Relaxed structures from a DFT study of these cases:
- HfCl4 adsorbed on a full inhibitor layer of CF3C2H4SH (bound by CF3C2H4SH → C3H4SF3* + ½ H2; 6.1 per nm²) on bare W(110)
- the reaction HfCl4 → HfCl3* + Cl* at a full inhibitor layer of CF3C2H4SH (bound by CF3C2H4SH → C3H4SF3* + ½ H2; 6.1 per nm²) on bare W(110)
- the reaction [C3H4F3S]* + HfCl4 → Cl* + [C3H4F3S]HfCl3 at a full inhibitor layer of CF3C2H4SH (bound by CF3C2H4SH → C3H4SF3* + ½ H2; 6.1 per nm²) on bare W(110)
- HfCl4 adsorbed on a full inhibitor layer of CF3C2H4SH (bound by CF3C2H4SH → C3H4SF3* + ½ H2; 6.1 per nm²), less one molecule per cell, on bare W(110)
- the reaction [C3H4F3S]* + HfCl4 → Cl* + [C3H4F3S]HfCl3 at a full inhibitor layer of CF3C2H4SH (bound by CF3C2H4SH → C3H4SF3* + ½ H2; 6.1 per nm²), less one molecule per cell, on bare W(110)

They can include metastable forms and reference structures, such as a clean host or a free molecule. Learned potentials proposed many of the starting structures, and made any amorphous part.

A slab (C27Cl4F27H36HfS9W84), relaxed in r2SCAN+rVV10 with the first 42 atoms held:
188
Lattice="12.9382 0 0 -5.9863 11.47 0 0 0 32.5" pbc="T T F"
W 3.862 0.273 6
W 11.586 0.819 6
W 6.373 1.365 6
W 1.159 1.912 6
W 8.883 2.458 6
W 3.669 3.004 6
W -1.545 3.55 6
W 6.179 4.096 6
W 0.965 4.643 6
W 8.69 5.189 6
W 3.476 5.735 6
W -1.738 6.281 6
W 5.986 6.827 6
W 0.772 7.374 6
W 8.497 7.92 6
W 3.283 8.466 6
W -1.931 9.012 6
W 5.793 9.558 6
W 0.579 10.104 6
W -4.635 10.651 6
W 3.09 11.197 6
W 0 0 8.235
W 7.724 0.546 8.235
W 2.51 1.092 8.235
W 10.235 1.639 8.235
W 5.021 2.185 8.235
W -0.193 2.731 8.235
W 7.531 3.277 8.235
W 2.317 3.823 8.235
W 10.042 4.37 8.235
W 4.828 4.916 8.235
W -0.386 5.462 8.235
W 7.338 6.008 8.235
W 2.124 6.554 8.235
W -3.09 7.101 8.235
W 4.635 7.647 8.235
W -0.579 8.193 8.235
W 7.145 8.739 8.235
W 1.931 9.285 8.235
W -3.283 9.832 8.235
W 4.441 10.378 8.235
W -0.772 10.924 8.235
W 3.849 0.268 10.473
W 11.572 0.823 10.466
W 6.369 1.357 10.472
W 1.156 1.912 10.474
W 8.877 2.463 10.473
W 3.663 3.002 10.473
W -1.549 3.557 10.477
W 6.173 4.094 10.462
W 0.95 4.642 10.455
W 8.687 5.182 10.475
W 3.472 5.729 10.471
W -1.742 6.285 10.465
W 5.986 6.827 10.472
W 0.783 7.371 10.456
W 8.507 7.93 10.476
W 3.273 8.471 10.459
W -1.931 9.02 10.48
W 5.793 9.552 10.467
W 0.576 10.114 10.469
W -4.644 10.668 10.46
W 3.096 11.201 10.467
W 5.028 2.171 12.639
W -0.185 2.725 12.65
W 4.84 4.91 12.632
W -0.556 8.166 12.617
W 7.168 8.735 12.628
W 7.721 0.532 12.675
W 2.544 1.079 12.66
W 10.267 1.614 12.665
W 7.548 3.254 12.674
W 2.332 3.824 12.658
W 10.036 4.379 12.695
W -0.37 5.453 12.672
W 7.324 5.989 12.65
W 2.139 6.545 12.651
W -3.114 7.029 12.658
W 4.656 7.636 12.662
W 1.979 9.276 12.663
W -3.258 9.797 12.709
W 4.459 10.373 12.659
W -0.723 10.937 12.691
W -5.946 11.451 12.653
S -2.186 8.394 14.413
S 3.913 3.55 14.493
S 6.235 7.418 14.498
S 0.244 4.161 14.643
S 2.576 7.964 14.629
S -4.429 11.36 14.569
S 10.855 0.303 14.655
S 8.881 3.441 14.695
S 0.597 11.134 14.715
H 4.62 5.48 15.828
H 6.897 9.358 15.841
H 5.044 1.105 15.916
H 2.009 1.877 15.923
H 7.334 4.876 15.898
H 8.974 5.558 15.92
H 6.694 1.765 15.964
H -1.402 2.956 16.002
C 3.948 4.643 16.027
C 8.391 4.643 16.043
H 0.915 6.766 15.963
H 0.708 8.545 16.021
C 6.248 8.501 16.033
H 3.234 10.585 16.033
C 9.728 0.076 16.134
C 6.096 0.858 16.07
H 9 0.887 16.085
C 1.445 0.963 16.114
C -0.896 3.916 16.114
H -1.629 4.722 16.06
H 2.918 5.006 16.069
C 1.424 7.723 16.084
H 5.21 8.838 16.09
H 0.379 1.19 16.181
C -2.542 8.841 16.172
H -3.626 8.959 16.195
H -2.08 9.824 16.275
H -0.97 7.711 17.149
H 6.149 6.718 17.248
H -2.54 6.907 17.164
C 6.657 7.683 17.238
C -2.044 7.876 17.224
H 3.029 0.058 17.28
C 1.947 0.177 17.307
H 3.808 2.885 17.274
H 5.401 3.635 17.276
C 4.332 3.841 17.25
C 8.665 3.916 17.347
C -0.016 4.006 17.346
H 0.565 4.928 17.331
H 3.011 6.977 17.349
H 7.728 7.489 17.251
C 2.299 7.8 17.321
H 2.878 8.723 17.322
H -4.488 10.654 17.334
C 6.349 0.114 17.369
C 10.617 0.168 17.361
H 11.176 1.104 17.357
H 8.115 2.975 17.384
H 0.695 3.184 17.384
H 9.718 3.663 17.435
H -0.181 10.64 17.381
H 5.36 10.83 17.38
H 1.416 11.334 17.473
C 3.968 4.544 18.537
C 6.298 8.358 18.539
C 1.612 0.804 18.639
C 5.947 0.841 18.625
F 2.633 4.732 18.629
C 8.287 4.674 18.59
F 4.517 5.781 18.612
F 8.839 5.91 18.621
C 1.545 7.781 18.625
C -2.316 8.443 18.604
F 4.965 8.545 18.642
F 6.856 9.59 18.633
C 9.881 0.134 18.677
F 4.607 1.038 18.675
F 6.506 2.069 18.714
C -0.766 4.011 18.652
F 6.95 4.864 18.665
F -1.579 5.087 18.741
F 0.706 6.723 18.712
F -1.788 9.681 18.737
F 0.281 0.936 18.8
F 9.079 1.213 18.82
F 2.134 2.047 18.761
F 11.374 2.925 18.791
F -3.645 8.587 18.821
F 0.772 8.882 18.761
F 3.088 10.521 18.786
F 4.356 3.865 19.612
F -1.828 7.683 19.575
F 6.69 7.653 19.596
F 2.074 0.073 19.652
F 10.716 0.112 19.714
F 6.29 0.163 19.718
F 0.055 4.036 19.7
F 8.663 4.036 19.696
F 2.364 7.732 19.674
Cl 8.8 6.796 21.968
Cl -2.22 10.032 22.041
Cl 6.953 10.092 21.958
Hf -4.136 8.964 22.74
Cl -4.187 8.943 25.039

A slab (C27Cl4F27H36HfS9W84), relaxed in r2SCAN+rVV10 with the first 42 atoms held:
188
Lattice="12.9382 0 0 -5.9863 11.47 0 0 0 32.5" pbc="T T F"
W 3.862 0.273 6
W 11.586 0.819 6
W 6.373 1.365 6
W 1.159 1.912 6
W 8.883 2.458 6
W 3.669 3.004 6
W -1.545 3.55 6
W 6.179 4.096 6
W 0.965 4.643 6
W 8.69 5.189 6
W 3.476 5.735 6
W -1.738 6.281 6
W 5.986 6.827 6
W 0.772 7.374 6
W 8.497 7.92 6
W 3.283 8.466 6
W -1.931 9.012 6
W 5.793 9.558 6
W 0.579 10.104 6
W -4.635 10.651 6
W 3.09 11.197 6
W 0 0 8.235
W 7.724 0.546 8.235
W 2.51 1.092 8.235
W 10.235 1.639 8.235
W 5.021 2.185 8.235
W -0.193 2.731 8.235
W 7.531 3.277 8.235
W 2.317 3.823 8.235
W 10.042 4.37 8.235
W 4.828 4.916 8.235
W -0.386 5.462 8.235
W 7.338 6.008 8.235
W 2.124 6.554 8.235
W -3.09 7.101 8.235
W 4.635 7.647 8.235
W -0.579 8.193 8.235
W 7.145 8.739 8.235
W 1.931 9.285 8.235
W -3.283 9.832 8.235
W 4.441 10.378 8.235
W -0.772 10.924 8.235
W 3.85 0.269 10.472
W 11.572 0.824 10.466
W 6.369 1.358 10.472
W 1.155 1.912 10.474
W 8.878 2.463 10.473
W 3.663 3.001 10.473
W -1.549 3.557 10.477
W 6.173 4.094 10.461
W 0.95 4.642 10.455
W 8.686 5.182 10.475
W 3.472 5.728 10.47
W -1.742 6.285 10.465
W 5.986 6.826 10.473
W 0.782 7.371 10.456
W 8.507 7.93 10.476
W 3.273 8.471 10.46
W -1.931 9.02 10.48
W 5.793 9.552 10.467
W 0.577 10.114 10.469
W -4.644 10.668 10.46
W 3.096 11.201 10.467
W 5.027 2.172 12.638
W 4.84 4.91 12.633
W 7.323 5.991 12.65
W -0.556 8.168 12.617
W 7.166 8.735 12.629
W 7.719 0.533 12.675
W 2.543 1.079 12.661
W 10.266 1.613 12.666
W -0.186 2.726 12.653
W 7.547 3.254 12.673
W 2.332 3.823 12.653
W 10.034 4.38 12.695
W -0.371 5.451 12.674
W 2.138 6.545 12.652
W -3.116 7.028 12.657
W 4.656 7.636 12.66
W 1.978 9.274 12.666
W -3.258 9.799 12.703
W 4.458 10.373 12.659
W -0.724 10.936 12.691
W -5.946 11.451 12.651
S -2.194 8.395 14.409
S 3.905 3.554 14.494
S 6.229 7.43 14.506
S 2.56 7.959 14.637
S -4.436 11.364 14.571
S 10.846 0.301 14.659
S 8.875 3.442 14.694
S 0.228 4.161 14.653
S 0.592 11.137 14.715
H 4.59 5.482 15.842
H 5.025 1.099 15.908
H 1.986 1.877 15.938
H 7.32 4.877 15.885
H 8.96 5.558 15.921
H 6.853 9.372 15.864
H 6.672 1.768 15.965
H -1.443 2.976 15.999
C 3.92 4.642 16.032
C 8.376 4.644 16.038
H 0.879 6.78 15.961
C 6.214 8.506 16.048
H 0.69 8.561 16.018
H 3.216 10.588 16.029
C 9.71 0.077 16.132
C 6.078 0.857 16.068
H 8.985 0.891 16.078
C 1.422 0.961 16.119
C -0.922 3.928 16.117
H -1.644 4.745 16.065
H 2.888 4.998 16.066
C 1.397 7.732 16.085
H 5.171 8.829 16.099
H 0.355 1.186 16.176
C -2.57 8.839 16.161
H -3.655 8.944 16.174
H -2.121 9.826 16.269
H -0.995 7.721 17.15
H -2.56 6.907 17.16
C -2.07 7.879 17.216
H 2.995 0.047 17.292
C 1.913 0.171 17.315
H 3.772 2.882 17.277
H 5.367 3.628 17.283
C 4.299 3.836 17.255
C 8.639 3.914 17.342
H 0.551 4.91 17.343
H 6.121 6.723 17.261
H 7.698 7.498 17.265
C 6.626 7.689 17.253
C 2.266 7.799 17.327
H 2.849 8.72 17.336
H -4.527 10.649 17.337
C 6.329 0.113 17.367
C 10.594 0.169 17.363
H 11.154 1.104 17.362
H 8.086 2.976 17.375
H 0.652 3.165 17.39
H 9.692 3.658 17.435
C -0.046 3.999 17.353
H 2.976 6.974 17.353
H -0.2 10.638 17.377
H 5.335 10.83 17.386
H 1.396 11.335 17.473
C 3.936 4.54 18.543
C 1.576 0.798 18.646
C 5.922 0.839 18.622
F 2.601 4.728 18.636
C 8.258 4.673 18.583
F 4.486 5.776 18.617
F 8.814 5.907 18.616
C 1.507 7.772 18.627
C 6.266 8.358 18.559
C -2.357 8.455 18.587
C 9.851 0.137 18.675
F 4.582 1.032 18.67
F 6.477 2.068 18.713
C -0.796 4.009 18.659
F 6.921 4.866 18.654
F 0.663 6.715 18.697
F 4.931 8.538 18.66
F 6.816 9.594 18.66
F -1.826 9.687 18.726
F 0.244 0.945 18.795
F 9.046 1.215 18.811
F 2.11 2.034 18.774
F 11.334 2.929 18.795
F -1.6 5.092 18.752
F -3.679 8.589 18.803
F 0.736 8.874 18.773
F 3.06 10.522 18.783
F 4.325 3.859 19.616
F -1.864 7.687 19.566
F 6.661 7.654 19.614
F 2.019 0.059 19.662
F 10.68 0.12 19.716
F 6.265 0.161 19.716
F 0.026 4.023 19.706
F 8.629 4.034 19.69
F 2.321 7.708 19.678
Cl 8.995 6.679 21.927
Cl -0.138 6.629 22.031
Cl -2.008 9.948 22.009
Hf -2.046 7.744 22.687
Cl -2.109 7.723 24.983

A slab (C27F27H36S9W84), relaxed in r2SCAN+rVV10 with the first 42 atoms held:
183
Lattice="12.9382 0 0 -5.9863 11.47 0 0 0 27.5" pbc="T T F"
W 3.862 0.273 6
W 11.586 0.819 6
W 6.373 1.365 6
W 1.159 1.912 6
W 8.883 2.458 6
W 3.669 3.004 6
W -1.545 3.55 6
W 6.179 4.096 6
W 0.965 4.643 6
W 8.69 5.189 6
W 3.476 5.735 6
W -1.738 6.281 6
W 5.986 6.827 6
W 0.772 7.374 6
W 8.497 7.92 6
W 3.283 8.466 6
W -1.931 9.012 6
W 5.793 9.558 6
W 0.579 10.104 6
W -4.635 10.651 6
W 3.09 11.197 6
W 0 0 8.235
W 7.724 0.546 8.235
W 2.51 1.092 8.235
W 10.235 1.639 8.235
W 5.021 2.185 8.235
W -0.193 2.731 8.235
W 7.531 3.277 8.235
W 2.317 3.823 8.235
W 10.042 4.37 8.235
W 4.828 4.916 8.235
W -0.386 5.462 8.235
W 7.338 6.008 8.235
W 2.124 6.554 8.235
W -3.09 7.101 8.235
W 4.635 7.647 8.235
W -0.579 8.193 8.235
W 7.145 8.739 8.235
W 1.931 9.285 8.235
W -3.283 9.832 8.235
W 4.441 10.378 8.235
W -0.772 10.924 8.235
W 3.85 0.268 10.471
W 11.572 0.824 10.466
W 6.369 1.357 10.472
W 1.155 1.911 10.474
W 8.877 2.463 10.473
W 3.663 3.001 10.473
W -1.549 3.557 10.477
W 6.174 4.094 10.462
W 0.95 4.642 10.454
W 8.687 5.183 10.477
W 3.472 5.728 10.469
W -1.742 6.285 10.465
W 5.986 6.826 10.472
W 0.782 7.371 10.456
W 8.507 7.929 10.476
W 3.273 8.471 10.459
W -1.931 9.02 10.48
W 5.793 9.553 10.467
W 0.576 10.114 10.469
W -4.644 10.668 10.459
W 3.095 11.201 10.467
W 5.027 2.173 12.637
W 4.84 4.911 12.633
W 7.324 5.992 12.65
W -0.557 8.166 12.617
W 7.168 8.737 12.629
W 7.719 0.532 12.675
W 2.541 1.077 12.663
W 10.266 1.614 12.666
W -0.186 2.727 12.652
W 7.546 3.254 12.674
W 2.331 3.822 12.652
W 10.035 4.379 12.695
W -0.371 5.451 12.674
W 2.139 6.546 12.652
W -3.114 7.03 12.659
W 4.657 7.635 12.659
W 1.978 9.274 12.665
W -3.256 9.796 12.7
W 4.458 10.373 12.659
W -0.726 10.934 12.69
W -5.946 11.452 12.654
S -2.191 8.403 14.413
S 3.903 3.554 14.491
S 6.228 7.435 14.505
S 2.555 7.959 14.639
S -4.44 11.372 14.581
S 10.842 0.302 14.657
S 8.873 3.449 14.695
S 0.228 4.163 14.652
S 0.59 11.138 14.714
H 4.591 5.482 15.839
H 5.026 1.111 15.9
H 1.97 1.891 15.942
H 7.315 4.882 15.883
H 8.953 5.567 15.919
H 6.849 9.377 15.863
H 6.677 1.768 15.965
H -1.442 2.977 15.998
C 3.917 4.645 16.028
C 8.371 4.651 16.037
H 0.866 6.782 15.957
C 6.209 8.512 16.047
H 0.681 8.563 16.015
H 3.214 10.586 16.027
C 9.704 0.078 16.129
C 6.076 0.861 16.064
H 8.976 0.888 16.073
C 1.407 0.975 16.122
C -0.926 3.931 16.113
H -1.65 4.744 16.056
H 2.887 5.006 16.057
C 1.387 7.733 16.082
H 5.166 8.835 16.094
H 0.339 1.198 16.179
C -2.565 8.846 16.171
H -3.65 8.954 16.182
H -2.115 9.834 16.277
H -2.551 6.913 17.163
H -0.992 7.738 17.173
C -2.068 7.888 17.23
H 2.981 0.058 17.292
C 1.899 0.183 17.317
H 3.756 2.887 17.273
H 5.355 3.624 17.283
C 4.288 3.839 17.252
C 8.635 3.923 17.341
C -0.052 4.011 17.35
H 0.538 4.927 17.339
H 6.113 6.728 17.258
H 7.69 7.505 17.267
C 6.618 7.694 17.252
C 2.255 7.799 17.325
H 2.843 8.716 17.329
H -4.541 10.662 17.338
C 6.315 0.115 17.365
C 10.586 0.175 17.36
H 11.142 1.113 17.358
H 8.088 2.981 17.372
H 0.651 3.182 17.39
H 9.689 3.674 17.438
H 2.959 6.969 17.354
H -0.225 10.646 17.374
H 5.332 10.839 17.386
H 1.378 11.326 17.474
C 3.925 4.544 18.539
C 1.564 0.808 18.649
C 5.911 0.847 18.617
F 2.59 4.735 18.63
C 8.244 4.676 18.583
F 6.906 4.864 18.644
F 4.476 5.779 18.613
F 8.796 5.911 18.628
C 1.497 7.786 18.626
C 6.251 8.362 18.556
C -2.376 8.452 18.605
C 9.841 0.143 18.671
F 4.572 1.045 18.664
F 6.472 2.075 18.703
C -0.807 4.021 18.653
F -1.617 5.098 18.738
F 0.652 6.731 18.713
F 4.916 8.538 18.654
F 6.797 9.6 18.66
F 0.232 0.954 18.801
F 9.035 1.219 18.806
F 2.097 2.044 18.779
F 11.331 2.936 18.792
F -3.707 8.6 18.78
F 0.728 8.89 18.759
F -1.845 9.687 18.761
F 3.053 10.526 18.778
F 4.312 3.864 19.613
F -1.919 7.688 19.588
F 6.645 7.659 19.613
F 2.008 0.067 19.663
F 10.669 0.128 19.714
F 6.252 0.172 19.713
F 0.012 4.045 19.703
F 8.608 4.033 19.69
F 2.313 7.733 19.676

A slab (C27F27H36S9W84), relaxed in r2SCAN+rVV10 with the first 42 atoms held:
183
Lattice="12.9382 0 0 -5.9863 11.47 0 0 0 27.5" pbc="T T F"
W 3.862 0.273 6
W 11.586 0.819 6
W 6.373 1.365 6
W 1.159 1.912 6
W 8.883 2.458 6
W 3.669 3.004 6
W -1.545 3.55 6
W 6.179 4.096 6
W 0.965 4.643 6
W 8.69 5.189 6
W 3.476 5.735 6
W -1.738 6.281 6
W 5.986 6.827 6
W 0.772 7.374 6
W 8.497 7.92 6
W 3.283 8.466 6
W -1.931 9.012 6
W 5.793 9.558 6
W 0.579 10.104 6
W -4.635 10.651 6
W 3.09 11.197 6
W 0 0 8.235
W 7.724 0.546 8.235
W 2.51 1.092 8.235
W 10.235 1.639 8.235
W 5.021 2.185 8.235
W -0.193 2.731 8.235
W 7.531 3.277 8.235
W 2.317 3.823 8.235
W 10.042 4.37 8.235
W 4.828 4.916 8.235
W -0.386 5.462 8.235
W 7.338 6.008 8.235
W 2.124 6.554 8.235
W -3.09 7.101 8.235
W 4.635 7.647 8.235
W -0.579 8.193 8.235
W 7.145 8.739 8.235
W 1.931 9.285 8.235
W -3.283 9.832 8.235
W 4.441 10.378 8.235
W -0.772 10.924 8.235
W 3.264 8.464 10.444
W 3.865 0.274 10.452
W 11.58 0.819 10.493
W 6.37 1.366 10.476
W 1.154 1.904 10.499
W 8.884 2.459 10.473
W 3.663 3.003 10.492
W -1.544 3.55 10.478
W 6.173 4.093 10.459
W 0.951 4.647 10.456
W 8.692 5.176 10.459
W 3.469 5.721 10.477
W -1.75 6.294 10.464
W 5.982 6.822 10.46
W 0.782 7.374 10.454
W 8.502 7.928 10.473
W -1.923 9.028 10.47
W 5.809 9.562 10.48
W 0.578 10.12 10.464
W -4.632 10.671 10.462
W 3.093 11.202 10.462
W 5.025 2.19 12.645
W -0.194 2.761 12.639
W 7.347 5.995 12.61
W -3.083 7.076 12.624
W 4.652 7.635 12.625
W -0.56 8.187 12.619
W 7.171 8.749 12.648
W -3.265 9.825 12.648
W 4.424 10.331 12.608
W 7.715 0.542 12.672
W 2.523 1.055 12.669
W 10.255 1.632 12.663
W 7.555 3.26 12.673
W 2.336 3.856 12.705
W 10.031 4.389 12.688
W 4.847 4.923 12.655
W -0.384 5.475 12.659
W 2.13 6.559 12.666
W 1.954 9.269 12.661
W -0.742 10.945 12.69
W -5.97 11.452 12.824
S 6.212 7.258 14.437
S 11.036 0.199 14.496
S 3.952 3.621 14.528
S -2.106 8.633 14.454
S 0.36 4.22 14.594
S 1.296 0.937 14.745
S 8.84 3.453 14.724
S 2.542 7.974 14.659
S 0.62 11.164 14.713
H -3.038 6.431 14.952
C -2.955 7.362 15.541
H -3.725 10.322 15.503
H -3.954 7.76 15.717
H 5.112 1.181 15.916
H -0.934 2.652 15.94
H 4.494 5.54 15.941
H 6.826 9.073 15.884
H 6.784 1.788 15.969
H -1.575 4.315 16.016
H 7.065 4.434 16.037
H 8.432 5.546 15.978
H 0.886 6.764 15.965
C 6.18 8.211 16.038
H 0.635 8.534 16.046
H 3.82 10.238 16.006
C -4.279 11.115 16.001
C 6.154 0.901 16.072
C -0.676 3.701 16.077
C 8.151 4.506 16.122
C 3.869 4.66 16.102
H 2.82 4.96 16.129
C 1.373 7.731 16.096
H 5.139 8.529 16.07
C 4.544 11.037 16.182
H -5.22 10.716 16.376
H -1.15 6.864 16.637
H 5.454 10.633 16.623
H 9.003 1 16.666
H 3.01 1.185 16.728
C -2.211 7.047 16.818
C 9.976 0.678 17.037
H 10.635 1.545 17.026
C 2.521 0.288 17.112
H 3.753 2.887 17.323
H 5.341 3.641 17.329
C 4.271 3.845 17.313
C 0.153 3.948 17.32
H 0.59 4.946 17.305
H -2.623 6.148 17.268
H 5.991 6.49 17.335
H 7.61 7.179 17.295
C 6.552 7.418 17.264
C 2.24 7.801 17.34
H 2.825 8.72 17.346
C 6.384 0.135 17.362
H 0.973 3.234 17.371
C 8.675 3.905 17.416
H 9.763 3.869 17.419
H 2.949 6.974 17.369
H -0.184 10.688 17.363
H 1.436 11.294 17.443
H 8.328 2.88 17.519
F -1.584 9.215 17.483
H -2.685 11.09 17.462
C -2.326 8.136 17.85
F 0.409 0.926 17.992
F -3.594 8.59 17.973
C 1.704 0.687 18.321
C 9.847 0.261 18.488
C 6.247 8.223 18.507
F 6.845 9.434 18.456
C 6.045 0.849 18.644
C -0.615 3.86 18.621
C 3.918 4.509 18.626
C 1.485 7.781 18.643
F 4.923 8.461 18.627
F 3.121 10.6 18.623
F 6.621 2.071 18.721
F -1.395 2.758 18.692
C 8.268 4.6 18.693
F 2.586 4.695 18.737
F 4.471 5.737 18.746
F 0.608 6.749 18.699
F 4.716 1.057 18.776
F 6.929 4.738 18.786
F -1.457 4.913 18.766
F 8.78 5.851 18.789
F 0.765 8.905 18.822
F 2.161 1.824 18.889
F 11.03 0.013 19.051
F -1.921 7.759 19.055
F 9.235 1.212 19.208
F -4.285 11.219 19.271
F 6.654 7.616 19.619
F 6.441 0.151 19.709
F 0.188 3.849 19.68
F 4.315 3.784 19.668
F 2.308 7.662 19.687
F 8.682 3.927 19.765

A slab (C27Cl4F27H36HfS9W84), relaxed in r2SCAN+rVV10 with the first 42 atoms held:
188
Lattice="12.9382 0 0 -5.9863 11.47 0 0 0 32.5" pbc="T T F"
W 3.862 0.273 6
W 11.586 0.819 6
W 6.373 1.365 6
W 1.159 1.912 6
W 8.883 2.458 6
W 3.669 3.004 6
W -1.545 3.55 6
W 6.179 4.096 6
W 0.965 4.643 6
W 8.69 5.189 6
W 3.476 5.735 6
W -1.738 6.281 6
W 5.986 6.827 6
W 0.772 7.374 6
W 8.497 7.92 6
W 3.283 8.466 6
W -1.931 9.012 6
W 5.793 9.558 6
W 0.579 10.104 6
W -4.635 10.651 6
W 3.09 11.197 6
W 0 0 8.235
W 7.724 0.546 8.235
W 2.51 1.092 8.235
W 10.235 1.639 8.235
W 5.021 2.185 8.235
W -0.193 2.731 8.235
W 7.531 3.277 8.235
W 2.317 3.823 8.235
W 10.042 4.37 8.235
W 4.828 4.916 8.235
W -0.386 5.462 8.235
W 7.338 6.008 8.235
W 2.124 6.554 8.235
W -3.09 7.101 8.235
W 4.635 7.647 8.235
W -0.579 8.193 8.235
W 7.145 8.739 8.235
W 1.931 9.285 8.235
W -3.283 9.832 8.235
W 4.441 10.378 8.235
W -0.772 10.924 8.235
W 3.861 0.274 10.444
W 3.257 8.467 10.448
W 11.596 0.827 10.507
W 6.366 1.37 10.463
W 1.159 1.909 10.49
W 8.891 2.462 10.462
W 3.669 3.015 10.48
W -1.544 3.547 10.49
W 6.173 4.098 10.455
W 0.944 4.644 10.46
W 8.695 5.179 10.465
W 3.474 5.733 10.471
W -1.749 6.289 10.469
W 5.985 6.823 10.461
W 0.779 7.383 10.469
W 8.503 7.925 10.475
W -1.929 9.024 10.475
W 5.798 9.547 10.464
W 0.577 10.116 10.472
W -4.642 10.661 10.47
W 3.089 11.198 10.469
W 7.73 0.553 12.632
W 2.545 1.069 12.614
W 5.032 2.202 12.639
W 7.349 5.996 12.607
W -3.084 7.069 12.642
W 4.656 7.646 12.615
W -0.583 8.182 12.638
W 4.432 10.33 12.613
W 10.263 1.604 12.68
W -0.119 2.757 12.726
W 7.552 3.24 12.652
W 2.381 3.88 12.658
W 10.031 4.372 12.681
W 4.859 4.939 12.677
W -0.386 5.46 12.665
W 2.111 6.552 12.66
W 7.166 8.743 12.66
W 1.928 9.276 12.748
W -3.272 9.821 12.663
W -0.771 10.951 12.66
W 6.951 11.392 12.723
S 3.917 3.624 14.523
S 6.166 7.274 14.461
S -2.139 8.635 14.491
S 10.998 0.178 14.551
Cl 1.059 1.174 14.58
S 0.757 10.931 14.57
S 8.877 3.325 14.671
S 0.25 4.266 14.672
S 2.524 7.862 14.694
H -3.161 6.417 14.898
C -2.995 7.313 15.53
H -3.963 7.74 15.785
H 5.965 1.294 15.923
H -1.128 2.696 15.947
H 7.079 4.307 15.947
H 7.723 1.169 15.999
H -1.788 4.338 15.997
H 4.474 5.448 16.05
H 0.888 6.645 16.01
H 3.724 10.183 16.012
C 6.795 0.608 16.057
C -0.878 3.749 16.083
C 8.159 4.298 16.112
C 3.776 4.614 16.123
H 2.749 4.984 16.09
H 8.519 5.325 16.094
C 1.344 7.628 16.132
H 0.581 8.406 16.059
H 6.033 8.985 16.116
C 4.128 11.189 16.137
H 9.305 0.441 16.175
H 4.677 7.84 16.219
C 5.761 7.936 16.183
Cl 3.74 0.55 16.373
H -1.119 6.819 16.508
C -2.184 6.877 16.735
Cl -4.774 10.067 16.655
H -2.504 5.889 17.063
H -0.012 10.381 17.072
H 3.404 2.819 17.243
H 7.525 7.23 17.215
H 11.623 0.782 17.275
H 5.072 3.358 17.3
C 4.039 3.702 17.298
C -0.074 4.011 17.341
C 6.445 7.21 17.319
C 0.696 11.181 17.28
C 5.042 11.339 17.337
H 8.112 2.549 17.365
H 0.783 3.339 17.38
H 9.631 3.407 17.423
C 8.552 3.543 17.367
H 0.314 5.028 17.351
H 6.135 6.167 17.357
H 2.919 6.922 17.435
C 2.196 7.737 17.386
H 2.771 8.664 17.383
H 5.744 10.516 17.43
H 1.653 10.706 17.485
F -1.947 9.066 17.64
C -2.379 7.74 17.939
Hf -3.279 10.964 18.226
F -3.66 7.862 18.277
F 6.134 1.683 18.529
C 6.242 0.356 18.583
F 9.408 0.994 18.649
C -0.815 3.835 18.64
C 3.763 4.319 18.642
C 4.271 11.409 18.628
F 11.548 2.617 18.744
C 8.12 4.189 18.655
F 6.774 4.292 18.73
C 1.449 7.711 18.694
C 6.119 7.791 18.686
F 2.453 4.595 18.805
F -1.822 4.727 18.78
F 8.603 5.442 18.778
F 4.407 5.487 18.823
F 0.7 6.597 18.824
F 4.796 8.002 18.827
F 0.599 8.761 18.812
F 3.502 10.313 18.825
F 6.704 8.988 18.913
S 1.495 1.385 18.956
F -1.71 7.376 19.003
F -1.03 11.371 18.98
F 7.004 0.044 19.615
F 4.128 3.502 19.64
F 11.064 0.049 19.687
F 8.525 3.492 19.72
F -0.021 3.997 19.704
F 6.514 6.983 19.672
F 2.274 7.757 19.739
Cl -3.219 9.958 20.356
C 0.929 1.25 20.696
H -0.042 1.74 20.724
H 0.806 0.199 20.94
H 2.057 2.978 21.352
H 2.884 1.434 21.605
C 1.914 1.933 21.628
C 1.419 1.901 23.052
F 0.235 2.534 23.184
F 1.243 0.641 23.494
F 2.288 2.5 23.883
